Hf3CdC2 (P63/mmc) | PET-MAD-S 1.6 (machine-learned potential) | V/N: 15.8 Å3/atom